DFT results

Crystal, Case, Method, Remark, Result
InP₃ on GaP(110), -, r2SCAN with HSE06 band edges, this method failed its lab check, n-SBH 1.21 eV; p-SBH 1.02 eV
CrB on Si(001), -, r2SCAN with HSE06 band edges, this method failed its lab check, n-SBH 0.61 eV; p-SBH 0.51 eV
Pd(111) bonded to lithium metasilicate-type Li₂SiO₃(100), -, r2SCAN+rVV10 with HSE06 band edges, -, n-SBH 3.99 eV
Yb₃Si₅ on InP(110), -, r2SCAN with HSE06 band edges, this method failed a lab check: a barrier's change between two contacts on one III–V crystal; this method failed a lab check: a barrier's change between two nitrides or other such compounds on Si or Ge, n-SBH 0.30 eV; p-SBH 1.04 eV
ZrRu on In₂AsP(001), -, r2SCAN with HSE06 band edges, this method failed its lab check, n-SBH -0.07 eV; p-SBH 0.82 eV
"VSi₂ on Si(111), with interfacial Pt", -, r2SCAN with HSE06 band edges, this method failed its lab check, n-SBH 0.61 eV; p-SBH 0.51 eV
Fm-3m PaN(110) on Pnma SrH2(011), -, r2SCAN+rVV10 with HSE06 band edges, this method failed a lab check: a barrier's change between two metals on one substrate, n-SBH 0.84 eV; p-SBH 3.37 eV
Gd on AlP(001), -, r2SCAN with HSE06 band edges, this method failed a lab check: a barrier's change between two contacts on one III–V crystal; this method failed a lab check: a barrier's change between two nitrides or other such compounds on Si or Ge; 4f levels left out, n-SBH 0.26 eV; p-SBH 2.00 eV
Pt in place of Ti at the interface of TiN(111) on 4H-SiC(0001), 3.05×10¹⁴ per cm², DFT-r2SCAN, the cell has a built-in field; a lone dopant may differ; an idealized interface; this method failed its lab check on Si and Ge, "electron Schottky barrier height 1.25 eV; φB,p 1.35 eV"
P6/mmm AlB₂(0001)/R3̄ MgPdF₆(011̄2) interface, -, r2SCAN+rVV10 with HSE06 band edges, this method failed a lab check: a barrier's change between two metals on one substrate, n-SBH 1.13 eV; p-SBH 3.11 eV
Fm3̄m La(100)/Fm3̄m CaSe(100) interface, -, r2SCAN+rVV10 with HSE06 band edges, this method failed a lab check: a barrier's change between two metals on one substrate, n-SBH 0.24 eV; p-SBH 2.60 eV
P6̄m2 MoP(101̄0)/Ia3̄ La₂O₃(110) interface, -, r2SCAN+rVV10 with HSE06 band edges, this method failed a lab check: a barrier's change between two metals on one substrate, n-SBH 2.08 eV; p-SBH 2.83 eV